HISS + transition-state theory with a kT/h prefactor predicts that a Si dangling bond (backed by three Si) near the interface of SiO2 on Si(001) (model 3) (0.8 Å into the Si from interface 2, total charge +1, reaction: Si-H + H on an anion → bare Si + H2) (remark: one path at one site in one model; the H2 is bound to the site; the reactants have a lower arrangement; the same calculation in HSE06 missed its lab check) has an order of magnitude, log10(k/s⁻¹), of the forward rate with zero-point vibrational energy correction at 125 °C of 9.7 and an order of magnitude, log10(k/s⁻¹), of the forward rate with zero-point vibrational energy correction at 400 °C of 11.3.